{"compound": "β-Ga2O3", "space_group": "C2/m", "system": "Cd on Ga's site, charge +1, spin 1, on the Ga site with 6 O at a mean 2.00 Å, about Cs symmetry, nucleus: Ga with 6 O at 1.93 to 2.04 Å, 2.01 Å from the atom with the most spin, mean of 2 alike", "method": "hybrid DFT (HSE06)", "remark": "the isotropic part lacks core polarization", "isotropic hyperfine parameter a(⁶⁹Ga) [MHz]": -26.9, "axial hyperfine coupling constant b of ⁶⁹Ga (with A∥ = a + 2b) [MHz]": 0.17}
{"compound": "wurtzite gallium(III) nitride", "space_group": "P6_3mc", "system": "K-for-Ga substitution, charge +1, spin 3/2, about Cs symmetry, nucleus: Ga with 4 N at 1.95 Å, 2.79 Å from the atom with the most spin", "method": "DD-PBE0 on HSE06 geometries", "remark": "a state with opposed spins is lower; the ground state is unsure; the isotropic part lacks core polarization", "isotropic hyperfine parameter a(⁶⁹Ga) [MHz]": -2.81, "axial hyperfine coupling constant b of ⁶⁹Ga (with A∥ = a + 2b) [MHz]": 0.13}
{"compound": "zinc-blende GaP", "space_group": "F-43m", "system": "N on P's site next to a vacancy of Ga, charge -1, spin 1, about C3v symmetry, nucleus: Ga with 4 P at 2.34 to 2.37 Å, 2.34 Å from the atom with the most spin, mean of 3 alike", "method": "hybrid DFT (HSE06)", "remark": "the isotropic part lacks core polarization", "isotropic hyperfine parameter a(⁶⁹Ga) [MHz]": -23.2, "axial hyperfine coupling constant b of ⁶⁹Ga (with A∥ = a + 2b) [MHz]": 0.87}
{"compound": "cubic gallium(III) arsenide", "system": "complex formed by a N-for-As substitution and a Se-for-As substitution, charge 0, spin 1/2, about Cs symmetry, nucleus: Ga with 4 As at 2.45 to 2.47 Å, 4.31 Å from the atom with the most spin, mean of 2 alike", "method": "PBEsol on HSE06 geometries", "remark": "this charge is never the stable one; the cell is far too small for this state; rough, as it's sensitive to the k-mesh; the isotropic part lacks core polarization", "isotropic hyperfine parameter a(⁶⁹Ga) [MHz]": 170, "axial hyperfine coupling constant b of ⁶⁹Ga (with A∥ = a + 2b) [MHz]": 2.51}